{"formula": "In-Ga-Zn oxide (amorphous, 1:3:6 metal atomic ratio)", "case": "O atom (bonded to 1 Ga and 3 Zn; 2.79 Å from the defect) at interstitial H (charge -1; as H on metal; nearest metals Zn at 1.6 Å, Zn at 1.8 Å, Zn at 2.6 Å, Ga at 2.9 Å and Ga at 3.4 Å)", "xc": "HSE06 on r²SCAN geometries", "remark": "such values missed their lab check; a learned potential made the glass; usually not the lowest form at this charge; includes a lasting rearrangement of the glass", "quadrupole coupling C_Q of ¹⁷O [MHz]": 3.90}
{"formula": "transition state of the gas-phase insertion Pt(MeCp)(CH3)3 + SiHCl → Pt(SiHClCH3)(MeCp)(CH3)2", "case": "singlet reaction channel", "xc": "ωB97X-D3(BJ)", "Pt-C distance (breaking bond) [Å]": 2.10, "Pt-C Mayer bond order (breaking bond)": 0.87, "Pt-Si distance (forming bond) [Å]": 2.52, "Pt-Si Mayer bond order (forming bond)": 0.56, "Si-C distance (forming bond) [Å]": 2.71, "Si-C Mayer bond order (forming bond)": 0.19}
{"formula": "gaseous SnCl3(NMe2)", "case": "name: trichloro(dimethylamido)tin", "xc": "CCSD(T)//ωB97X-D3(BJ)", "remark": "not checked against measurements", "vertical ionization energy [eV]": 9.11, "adiabatic ionization energy [eV]": 8.39, "vertical electron affinity [eV]": 0.54, "adiabatic electron affinity [eV]": 1.91, "anion vertical detachment energy [eV]": 3.17}
{"formula": "clean AlSb(110)", "case": "reaction PH3(g) → PH2* + H* (dissociative adsorption; PH2 goes to the Al atom and H to the Sb atom) at two bonded surface atoms (bare Al and bare Sb), 1.61 nm² cell", "xc": "r²SCAN+rVV10", "remark": "not checked against measurements", "adsorption energy before reaction (negative if bound) [eV]": -0.99, "reaction energy (from the separated reactants to the product) [eV]": -0.20, "reaction energy (from the separated reactants to the product, at the best site found) [eV]": -0.55}
{"formula": "cubic carborundum", "sg": "F-43m, no. 216", "case": "Fe_Si substitutional defect at a 90° Shockley partial with Si core, Burgers vector 1/6⟨112⟩, line along ⟨110⟩, glide plane (111), core structure: glide set, with the double-period reconstruction, one defect per 12.3 Å of line", "xc": "HSE06 on r²SCAN geometries", "remark": "not checked against measurements", "transition level above the bulk valence band (+1/0, in the bulk) [eV]": 0.57, "transition level above the bulk valence band (0/-1, in the bulk) [eV]": 0.97}
{"formula": "reaction Co(tmeda)Cl2(g) + 3 AlH(CH3)2(g) → CoAl(s) + 2 AlH(CH3)Cl(g) + 4 C2H4(g) + 2 HCN(g) + 11/2 H2(g)", "case": "tmeda: tetramethylethylenediamine", "xc": "RPBE//rev-vdW-DF2", "remark": "this method missed its lab check, putting depositions too far uphill", "electronic reaction energy [eV]": 2.90, "reaction free energy with each gas at 1 bar (200 °C) [eV]": -4.42, "reaction free energy with each gas at 1 bar (300 °C) [eV]": -5.67, "reaction free energy with each gas at 1 bar (400 °C) [eV]": -6.92}
{"formula": "monoclinic zirconium oxide", "sg": "P21/c, no. 14", "case": "Sr–F complex (SrZr–FO), charge 0, spin 1/2, on the O site with 3 Zr at a mean 2.09 Å, about C1 symmetry, nucleus: Zr with 7 O at 2.04 to 2.31 Å, 3.94 Å from the atom with the most spin", "xc": "DD-PBE0 on HSE06 geometries", "remark": "this charge is never the stable one; the isotropic part is numerically unsure by about 3 MHz; the isotropic part lacks core polarization", "isotropic ⁹¹Zr hyperfine coupling a [MHz]": -8.79}
{"formula": "gas-phase ion-pair formation e⁻ + CoFCl(tmeda) → CoCl(tmeda)⁺ + F⁻ + e⁻", "case": "tmeda: tetramethylethylenediamine", "xc": "PBE0-D3(BJ)//ωB97X-D3(BJ)", "remark": "not checked against measurements", "thermochemical threshold energy at 0 K [eV]": 7.26}